First-principles data

compound & symmetry & method & lowest optical phonon at the zone centre (negative if imaginary) [cm⁻¹] \\
\hline
HfCr$_{5}$CN$_{5}$ & P3m1 & MACE-MPA-0 (machine-learned potential) & 72.77 \\